First-principles data

Q: What does PBEsol give for a neutral In vacancy (site 1 of 2) in In3Sn [P4/mmm] (32-atom cell) (remark: doubtful)?
A: The average DOS within approximately ±0.4 eV of the Fermi level is 0.485 states/eV per atom.

Task: estimate the r²SCAN+SOC result for a Zr substitutional on La (ZrLa) (next to 4 Ag, 6 La and 4 Zn) in tetragonal La₄AgZn₃ [P4/mmm] (1 in 16).
Answer: average DOS within approximately ±0.4 eV of the Fermi level 0.902 states/eV per atom

Q: What does r2SCAN give for a Zn substitutional on Ga (ZnGa) in orthorhombic AuGa [Pnma] (1 in 16)?
A: The average DOS within approximately ±0.4 eV of the Fermi level is 0.248 states/eV per atom.

Task: estimate the PBEsol result for Ag substituting for In in Ca2Zn3In [Cm] (1 in 4).
Answer: average DOS within approximately ±0.4 eV of the Fermi level 0.508 states/eV per atom

Q: What does HSE06 give for a neutral Si vacancy (VSi) (9-fold site) in trigonal TaReSi [P31m] (27-atom cell)?
A: The average DOS within approximately ±0.4 eV of the Fermi level is 0.304 states/eV per atom.

Q: What does PBEsol give for a neutral Ga-on-Sc antisite in ScAuGa [P63/mmc] (36-atom cell)?
A: The average DOS within approximately ±0.4 eV of the Fermi level is 0.561 states/eV per atom.

Q: What does PBEsol give for a neutral Zn-on-Pt antisite (ZnPt) in cubic PtZn₃ [Pm3̄m] (32-atom cell)?
A: The average DOS within approximately ±0.4 eV of the Fermi level is 0.291 states/eV per atom.

Task: estimate the PBEsol result for Bi2CuO4 [I4/mmm].
Answer: average DOS within approximately ±0.4 eV of the Fermi level 0.331 states/eV per atom

Q: What does HSEsol give for an Al substitutional on As (AlAs) in tetragonal Ni₇GaAs₂ [I4/mmm] (1 in 10)?
A: The average DOS within approximately ±0.4 eV of the Fermi level is 0.272 states/eV per atom.

Q: What does HSE06 give for a neutral Ir vacancy (VIr) in cubic MgIrAgIn [F4̄3m] (32-atom cell)?
A: The average DOS within approximately ±0.4 eV of the Fermi level is 0.292 states/eV per atom.

Q: What does PBEsol give for Hf2AgS4 [Fd-3m]?
A: The average DOS within approximately ±0.4 eV of the Fermi level is 0.373 states/eV per atom, the Voigt–Reuss–Hill shear modulus is 21.73 GPa, the E_VRH is 60.44 GPa, the elastic modulus C11 is 115.0 GPa, the elastic modulus C12 is 80.89 GPa and the elastic modulus C44 is 25.57 GPa.

Q: What does r²SCAN+SOC give for a neutral Pb vacancy (VPb) in tetragonal PbOsO₃ [I4₁/amd] (40-atom cell)?
A: The average DOS within approximately ±0.4 eV of the Fermi level is 0.532 states/eV per atom.

Q: What does HSE06 give for a neutral Si vacancy (VSi) in tetragonal ytterbium dirhodium disilicide [I4/mmm] (25-atom cell) (remark: doubtful)?
A: The average DOS within approximately ±0.4 eV of the Fermi level is 0.372 states/eV per atom.

Q: What does r²SCAN+SOC give for a Cd substitutional on In (CdIn) in CsCl-type RhIn (1 in 16)?
A: The average DOS within approximately ±0.4 eV of the Fermi level is 0.448 states/eV per atom.

Q: What does r²SCAN+SOC give for a freestanding sheet of TaMo₂S₆?
A: The average DOS within approximately ±0.4 eV of the Fermi level is 0.287 states/eV per atom.

Task: estimate the r2SCAN result for cubic NdPd₃S₄ [Pm3̄n].
Answer: average DOS within approximately ±0.4 eV of the Fermi level 0.355 states/eV per atom, spin polarization around the Fermi energy 25.68 % and maximum local spin moment 2.735 μB

Q: What does r2SCAN give for an O substitutional on N (ON) (next to 3 Ta and 2 Y) in orthorhombic YTa₂N₄ [Cmcm] (1 in 24)?
A: The average DOS within approximately ±0.4 eV of the Fermi level is 0.169 states/eV per atom.

Q: What does rVV10 give for CaC6 [P63/mmc]?
A: The average DOS within approximately ±0.4 eV of the Fermi level is 0.217 states/eV per atom.

Task: estimate the r2SCAN result for Al substituting for Zn (site 1 of 3) in La2Au3Zn4Ga [P-4m2] (1 in 16).
Answer: average DOS within approximately ±0.4 eV of the Fermi level 0.583 states/eV per atom

Task: estimate the r²SCAN+D3(BJ) result for N substituting for S (site 3 of 3) in Ta2WS5Se [Cm] (1 in 20).
Answer: average DOS within approximately ±0.4 eV of the Fermi level 0.442 states/eV per atom

Task: estimate the HSE06 result for monoclinic Co₅Ga₆ [C2/m].
Answer: average DOS within approximately ±0.4 eV of the Fermi level 0.291 states/eV per atom

Q: What does HSE06 give for a neutral Al-on-Mn antisite (AlMn) in tetragonal ScMn₄Al₈ [I4/mmm] (26-atom cell)?
A: The average DOS within approximately ±0.4 eV of the Fermi level is 0.269 states/eV per atom.

Q: What does HSEsol give for a W substitutional on Hf (WHf) in monoclinic HfTiMoSi₆ [P2] (1 in 4)?
A: The average DOS within approximately ±0.4 eV of the Fermi level is 0.219 states/eV per atom.

Task: estimate the r2SCAN result for a Re substitutional on Mo (Re_Mo) in trigonal VMoC [P3m1] (16.7% Re).
Answer: average DOS within approximately ±0.4 eV of the Fermi level 0.474 states/eV per atom

Task: estimate the PBEsol result for a neutral Zn-on-Hf antisite (ZnHf) in trigonal Hf₂CuZn₆ [P3̄m1] (27-atom cell).
Answer: average DOS within approximately ±0.4 eV of the Fermi level 0.524 states/eV per atom

Task: estimate the BLYP result for tetragonal AgCu₄ [P4/nmm].
Answer: average DOS within approximately ±0.4 eV of the Fermi level 0.285 states/eV per atom

Task: estimate the PBEsol result for a Cu substitutional on Fe (CuFe) in full-Heusler FeCo₂Ge (1 in 8).
Answer: average DOS within approximately ±0.4 eV of the Fermi level 0.920 states/eV per atom, spin polarization around the Fermi energy -56.76 %, total spin moment ms of the cell 39.5 μB and maximum local spin moment 2.871 μB

Task: estimate the PBEsol result for Zr substituting for Hf (14-fold site) in Hf4O [C2/c] (1 in 24).
Answer: average DOS within approximately ±0.4 eV of the Fermi level 0.618 states/eV per atom

Task: estimate the r²SCAN+SOC result for a Ta substitutional on W (TaW) in tetragonal MgWRh₂ [P4/mmm] (1 in 8).
Answer: average DOS within approximately ±0.4 eV of the Fermi level 0.537 states/eV per atom

Task: estimate the r²SCAN+SOC result for a neutral Al-on-Pd antisite (AlPd) in hexagonal Ta₂PdAl₃ [P6₃/mmc] (36-atom cell).
Answer: average DOS within approximately ±0.4 eV of the Fermi level 0.327 states/eV per atom

Task: estimate the r2SCAN result for hexagonal Mg₃Rh₂PdIn₃ [P6̄2m].
Answer: average DOS within approximately ±0.4 eV of the Fermi level 0.421 states/eV per atom

Q: What does r2SCAN give for an Al substitutional on Si (AlSi) (6-fold site) in hexagonal ZrNi₆Si₄ [P6̄m2] (1 in 12)?
A: The average DOS within approximately ±0.4 eV of the Fermi level is 0.481 states/eV per atom.